Calculated properties

Crystal	System	Functional	Remark	Minimum energy thermochemically required for the reaction at 0 K [eV]
process e⁻ + Sn(OH)$_2$ → Sn(OH)⁻ + OH (DEA, gas phase)	-	ωB97M-V//ωB97X-D3(BJ)	not checked against measurements	3.29
dissociative (e,2e) reaction of gas-phase PtO yielding Pt⁺ and atomic O	-	r2SCAN-D4//ωB97X-D3(BJ)	not checked against measurements; includes a large, rough spin-orbit shift	13.81
the gas-phase ion-pair formation e⁻ + [AlI3]2 → AlI3⁺ + AlI3⁻ + e⁻	-	PBE0-D3(BJ)//ωB97X-D3(BJ)	not checked against measurements	8.61
dissociative electron capture by gaseous SbHF to give SbF + H⁻	-	PBE0-D3(BJ)//ωB97X-D3(BJ)	not checked against measurements	1.91
process e⁻ + Sb(SiH$_3$)$_3$ → Sb(SiH$_3$)$_2$⁻ + SiH$_3$ (DEA, gas phase)	-	r2SCAN-D4//ωB97X-D3(BJ)	not checked against measurements	0.35
process e⁻ + GaH(OH)$_2$ → GaH(OH)⁻ + OH (DEA, gas phase)	-	r2SCAN-D4//ωB97X-D3(BJ)	not checked against measurements	3.00
gas-phase dissociative electron attachment e⁻ + Mo(CO)3(CNMe) → Mo(CO)2(CNMe)⁻ + CO	CNMe: methyl isocyanide	ωB97M-V//ωB97X-D3(BJ)	not checked against measurements	0.95
gas-phase dissociative electron attachment e⁻ + GeMe(OMe) → GeMe + OCH3⁻	-	B2GP-PLYP-D3(BJ)//ωB97X-D3(BJ)	not checked against measurements	2.42
dissociative electron capture by gaseous WBr$_2$ to give WBr + Br⁻	-	ωB97M-V//ωB97X-D3(BJ)	not checked against measurements	0.62
gas-phase dissociative electron attachment e⁻ + HfCl3(OiPr) → HfCl3 + OiPr⁻	-	PBE0-D3(BJ)//ωB97X-D3(BJ)	not checked against measurements	3.68
gas-phase ion-pair formation e⁻ + AcOEt → CH3CHOC(O)CH3⁺ + H⁻ + e⁻	parent molecule: ethyl acetate	CCSD(T)//ωB97X-D3(BJ)	not checked against measurements	10.06
gas-phase electron-impact dissociative ionization e + GaOCl → GaCl⁺ + O + 2e	-	PBE0-D3(BJ)//ωB97X-D3(BJ)	not checked against measurements	12.75
neutral loss of NH$_2$ on electron ionization of gaseous BCl(NH$_2$) (products: BCl⁺ + NH$_2$ + 2 e⁻)	-	r2SCAN-D4//ωB97X-D3(BJ)	not checked against measurements	13.87
the gas-phase ion-pair formation e⁻ + Nb(O)Me2 → Nb(O)Me⁺ + CH3⁻ + e⁻	-	r2SCAN-D4//ωB97X-D3(BJ)	not checked against measurements	10.35
electron-induced loss of a singly charged chlorine cation from gas-phase PCl$_2$(SH) leaving neutral PCl(SH) and 2 free electrons	-	B2GP-PLYP-D3(BJ)//ωB97X-D3(BJ)	not checked against measurements	16.05
the gas-phase ion-pair formation e⁻ + IrOCl3 → IrCl3⁺ + O⁻ + e⁻	-	CCSD(T)//ωB97X-D3(BJ)	not checked against measurements; some of this molecule's thresholds have a large triples correction; a ground state's spin is unsure	12.00
the gas-phase dissociative electron attachment e⁻ + NbF5(C2H4) → NbF4(C2H4) + F⁻	-	B2GP-PLYP-D3(BJ)//ωB97X-D3(BJ)	not checked against measurements	1.86
gas-phase DEA reaction MnCl$_3$ + e⁻ → MnCl$_2$⁻ + Cl	-	CCSD(T)//ωB97X-D3(BJ)	not checked against measurements	0.15
the gas-phase dissociative ionization e⁻ + [ZnBr2]2 → ZnBr2⁺ + ZnBr2 + 2 e⁻	-	PBE0-D3(BJ)//ωB97X-D3(BJ)	not checked against measurements	11.45
gas-phase dissociative electron attachment e⁻ + SiCpF3 → SiCpF2 + F⁻	-	ωB97M-V//ωB97X-D3(BJ)	not checked against measurements	3.66
gas-phase dissociative ionization e⁻ + AlEtCl2 → AlCl2 + C2H5⁺ + 2 e⁻	-	r2SCAN-D4//ωB97X-D3(BJ)	not checked against measurements	11.31
gas-phase electron-impact dissociative ionization ScCl$_3$(C$_2$H$_4$) + e⁻ → C$_2$H$_4$⁺ + ScCl$_3$ + 2e⁻	-	PBE0-D3(BJ)//ωB97X-D3(BJ)	not checked against measurements	11.04
gas-phase electron-impact dissociative ionization e + SnH$_2$F$_2$ → SnHF$_2$⁺ + H + 2e	-	CCSD(T)//ωB97X-D3(BJ)	not checked against measurements	12.05
formation of the Fe(CO)$_2$⁺/Cl⁻ ion pair in electron collisions with free FeCl(CO)$_2$ molecules	-	r2SCAN-D4//ωB97X-D3(BJ)	not checked against measurements; a ground state's spin is unsure	7.44